Calculated properties

Sc4InB2N7 (Cm) (+1% biaxial strain in the (001) plane) was studied in SevenNet-0 (machine-learned potential), where its E_strained − E_unstrained equals 1.559 meV atom⁻¹ and its average in-plane stress (tensile positive) equals 2.068 GPa.

Within DFT-PBE, Cu3SbSe4 (I-42m) ((001) biaxial strain, ε = +3%) is found to have a calculated energy band gap of 0.00 eV. As measured, unstrained Cu3SbSe4 (I-42m) has a band gap of 0.31 eV (300 K, reported gaps scatter widely, probably defects, absorption).

Within MACE-MPA-0 (machine-learned potential), CSi3 (P3m1) is found to have a cell volume per atom of 14.6 Å³/atom.

Within DFT-PBE, Pb3SnO (Pm-3m) is found to have a cell volume per atom of 26.4 Å³/atom.

InAlP2 (P3m1) ((11-20) biaxial strain, ε = -2%) was studied in DFT-PBEsol, where its ε⊥ (normal to the (11-20) plane) equals 1.635 %.

CoRuSi2 (P4mm) was studied in DFT-PBEsol, where its cell volume per atom equals 12.0 Å³/atom.

33R-SiC (R3m) (-3% uniaxial deformation along [11-20]) was studied in DFT-r2SCAN, where its electron effective mass m* equals 0.46 mₑ. When unstrained SiC (α, P63mc) is measured, the electron mass is 0.6 m_e (averaged effective mass).

Within DFT-r2SCAN, HfZrTi2Si8 (Amm2) ((001) biaxial strain, ε = +1%) is found to have a cell volume per atom of 15.5 Å³/atom.

Ni4TiSnO8 (F-43m) was studied in DFT-PBEsol (remark: not the ground state), where its E_form equals -1.35 eV atom⁻¹.

Within SevenNet-l3i5 (machine-learned potential), GaAl3O6 (R-3) is found to have a cell volume per atom of 9.7 Å³/atom.

A two-dimensional crystal of BN (in-plane εxx = εyy = +1.5%) was studied in DFT-PBE, where its E_strained − E_unstrained equals 12.19 meV atom⁻¹ and its average in-plane stress (tensile positive) equals 4.961 N/m.

cubic Mn3Ga (Fm-3m) (treated as non-magnetic) was studied in MS2 (remark: doubtful: it includes the strain energy of another functional's geometry), where its ΔE vs. FM start equals 336.9 meV per Mn atom.

W2O3S3 (Cmm2) (-1% uniaxial strain along [010]) was studied in PBE+D3(BJ), where its calculated energy band gap equals 0.00 eV.

Within DFT-HSE06, HfTaTiO6 (Imm2) is found to have a magnetic moment of 0.11 Bohr magnetons per atom.

Within MS2, InGa3N3As (P3m1) (+2.4% uniaxial strain along [0001]) is found to have a calculated energy band gap of 0.00 eV.

Within DFT-r2SCAN, L12 MnNi3 ((111) biaxial strain, ε = +0.5%) is found to have a magnetic moment of 1.38 Bohr magnetons per atom. When unstrained MnNi3 (Cu3Au(L1_2) type, ordered, Pm-3m) is measured, the saturation moment per atom is 1.1 μB (extrapolated to 0 K, highest reported value).